According to r2SCAN+SOC, a Ge atom occupying an In lattice site (GeIn) in NaAgIn2Te4 (I-42m) (substituted fraction x = 1/8) (remark: doubtful: it includes the strain energy of another functional's geometry) has a substitution energy of 1.6 eV.
According to PET-OMAD-S (machine-learned potential), In2Al6SnSb7 (C2) (close pair) has an interaction energy of the pair (negative for attraction) of 0.087 eV.
According to rVV10, a neutral Mo interstitial (Mo_i) in MoO2Cl2 (Cc) (simulation box of 30 atoms) has a net spin moment of the cell of 2 μB.
At the HSE06 hybrid DFT level, the (100) surface of Ti2Pd3 (Cmcm) (14.1 Å film) shows a density of states within about 0.2 eV of the Fermi level of 0.679 states/eV per atom.
According to r2SCAN meta-GGA, Mg5Zn (10-10) (R32) (9.2 Å thin film) has a density of states within about 0.2 eV of the Fermi level of 0.415 states/eV per atom.
At the r2SCAN+rVV10 level, HfZr3Co4Ni4Zn4 (P-43m) shows a density of states within about 0.4 eV of the Fermi level of 0.690 states/eV per atom and an energy of mixing from ZrCoNiZn and HfCoNiZn in the F-43m structure of 0.351 meV/atom.
According to SG4, Na2ScSbS4 (P2/m) (remark: doubtful) has a hole mass (harmonic mean over directions) of 0.384 m_e.
According to r2SCAN meta-GGA, the (100) surface of PtAg3 (I4/mmm) (8.1 Å film) has a work function of 4.6 eV.
According to r2SCAN+SOC, the (100) surface of Pb5S3Se2 (C2/m) (12.2 Å film) has an electron affinity of 4.2 eV.
According to revM06, LiSH (Ama2) has a calculated band gap of 6.2 eV.
According to r2SCAN meta-GGA, a Co atom occupying a vanadium lattice site (Co_V) in kagome-staircase Ni3V2O8 (substituted fraction x = 1/4) has a lattice constant a of 5.855 Å, a lattice constant b of 11.33 Å, a lattice constant c of 8.197 Å, a mean distance from the doped site to its 4 nearest neighbours of 1.829 Å and a change in volume per atom of -0.726 %.
At the HSE06 hybrid DFT level, Sr2ZrO4 (Pbam) shows a volume of 15 Å³/atom.
At the r2SCAN+rVV10 level, double perovskite Ca2AlTaO6 (010) (10.8 Å thin film) shows an electron affinity of 2.3 eV.
According to r2SCAN meta-GGA, orthorhombic Cu3Ge has a formation energy of 0.0 eV/atom.
At the HSE06 hybrid DFT level, the (11-20) surface of LaInAl (P-6m2) (11.9 Å film) (remark: doubtful: it includes the strain energy of another functional's geometry) shows a surface energy of 1.0 J/m2.
According to HLE17, Ag substituting for Mg in Mg4YPt2 (P42/mnm) (1 in 32) has a density of states within about 0.4 eV of the Fermi level of 0.532 states/eV per atom.